DFT results

1. normal spinel Mg2SnO4: G0W0@r2SCAN (with r2SCAN's spin-orbit coupling added) computed lowest direct G₀W₀ quasiparticle gap including SOC 4.76 eV, computed energy difference between the lowest direct and fundamental quasiparticle gaps (G₀W₀ including spin–orbit coupling) 0.00 eV